formula & symmetry & system & functional & energy relative to the unstrained cell [meV/atom] & mean in-plane stress, positive in tension [GPa] \\
\hline
NaLiSrSiO$_{4}$ & I-4 & (001)-plane biaxial strain: -3% & CHGNet 0.3.0+D3(BJ) (machine-learned potential) & 8.034 & -3.506 \\
Na$_{2}$AgCl$_{3}$ & Immm & (001)-plane biaxial strain: +1% & DFT-PBEsol & 0.671 & 0.501 \\
Cd$_{3}$ZnSTe$_{3}$ & R3m & (11-20)-plane biaxial strain: -1.5% & PET-OMat-S+D3(BJ) (machine-learned potential) & 3.060 & -1.085 \\
Al$_{3}$NPAs & P3m1 & (11-20)-plane biaxial strain: -0.5% & TM & 0.452 & -0.909 \\